DFT results

According to PBEsol, a Pb-for-In substitution (next to 4 In and 3 Ni) in In₁₄Ni₃Pd₃ (space group R3m) (1 in 28) (remark: doubtful: the k-mesh, or the interpolation on it, may be too coarse) has a density of states N(E) averaged over approximately EF ± 0.4 eV of 0.245 states/eV per atom.
According to r2SCAN, the (100) surface of Ni₅Pd₄Fe₄ (space group I4/m) (14.0 Å film) has a density of states N(E) averaged over approximately EF ± 0.2 eV of 0.667 states/eV per atom, a spin polarisation of the electronic states near the Fermi level of -62.10 % and a highest spin magnetic moment among all atomic sites of 3.334 Bohr magnetons.
At the HSE06 level, Mg₆STe₅ (space group C2/m) shows a calculated band gap of 1.12 eV.
According to r2SCAN, a Sr-for-Ba substitution in PbBa₂B₆O₁₂ (space group R3̄) (1 in 4) has a substitutional energy of 0.13 eV.
At the TM level, a neutral missing Te atom (next to 1 Ag and 3 Ni) in Ni₅AgTe₈ (space group I4̄m2) (28-atom cell) shows a density of states N(E) averaged over approximately EF ± 0.4 eV of 0.610 states/eV per atom.
According to r²SCAN+SOC, the (0001) surface of Mo₆V (space group R3̄m) (12.6 Å film) has a density of states N(E) averaged over approximately EF ± 0.2 eV of 0.799 states/eV per atom.
According to PBEsol, the (001) surface of ZnZr₂C (space group Cmcm) (4.5 Å film) has an electron work function of 3.44 eV.
According to LDA, CuKS (space group P6₃/mmc) has a calculated largest gap near EF of 0.589 eV and a calculated E_gap (HOMO-LUMO) of 0.589 eV.
According to PBEsol, a neutral Ar interstitial defect in Al₃TiHf₁₂ (space group P4/mmm) (32-atom cell, from the pure elements) has an E_form of 6.18 eV.
According to OFR2, Li substituting for Pd (4-fold site) in La2Pd3CuAl4 (space group P-4m2) (1 in 12) has a density of states N(E) averaged over approximately EF ± 0.4 eV of 0.717 states/eV per atom.
At the PBEsol level, a (111) film of Ni6Zn2N (about 12 Å thick (on the ordered crystal's own axes), with Co for the outermost Ni) shows an electron work function of 5.34 eV.
According to PBEsol+DMFT, Ir3Co4 (space group I4/mmm) has a largest long-lived d-shell local moment in the paramagnetic state of 0.913 Bohr magnetons, a largest instantaneous d-electron local moment of 1.672 Bohr magnetons and a m*/m_band of 2.435.
At the r²SCAN+SOC level, the (112̄0) surface of RhSrAs (space group P6₃/mmc) (8.3 Å film) shows a calculated band gap of 0.00 eV.
According to PBEsol, the (11-20) surface of CdGaSbSe (space group R3m) (6.5 Å film) has a valence band maximum below the vacuum level of 5.11 eV.
According to r2SCAN, Ti3Mo2Ni (space group P4/mmm) has a cell length a of 3.125 Å and a c of 9.191 Å.
At the r2SCAN level, an As-for-S substitution (next to 1 Mg and 3 Y) in CrY₃Mg₂S₈ (space group R3̄m) (1 in 16) shows a cell length a of 7.749 Å, a c of 18.93 Å, a doped-site bond distance d_avg, averaged over the 4 nearest neighbours of 2.734 Å and a ΔV/V (per-atom volumes) of 0.960 %.